First-principles data

PET-OMAD-S (machine-learned potential) gives ordered Zr₀.₅Ti₀.₅N [No. 166] a total energy with respect to the P2/m structure of -4.83 meV per atom.

PW91 gives ordered Ga₀.₅Al₀.₅N [No. 33] (remark: doubtful: it includes the strain energy of another functional's geometry) a total energy with respect to the P2/m structure of -339.0 meV per atom.

EAM (force field) gives TaW [No. 65] a total energy with respect to the P2/m structure of -8.57 meV per atom.

DFT (r2SCAN) gives awaruite (Ni₃Fe) (remark: doubtful: it includes the strain energy of another functional's geometry) a total energy with respect to the P2/m structure of -72.66 meV per atom.

DFT-PBEsol gives ordered In₀.₇₅Ga₀.₂₅N [No. 156] a total energy with respect to the P2/m structure of -235.0 meV per atom.